SrAuScSe3 (Cmcm) | r²SCAN | energy of formation -1.5 eV/atom
TlHg3Cl7 (C2/m) | r2SCAN+rVV10 | energy of formation -0.9 eV/atom
Y4SnTe3 (I4/mmm) | r2SCAN+rVV10 | energy of formation -1.5 eV/atom
CaMg5Sn6 (C2/m) | r²SCAN | energy of formation -0.2 eV/atom
Ca4CuAu3 (Pmm2) | r²SCAN | energy of formation -0.7 eV/atom
Sc5Mg2Pt2Ag (P4/mbm) | r²SCAN | energy of formation -0.6 eV/atom
CsAgTiO3 (C2/c) | r²SCAN | energy of formation -2.2 eV/atom
SrAu3In6 (P2_1/m) | r²SCAN | energy of formation -0.4 eV/atom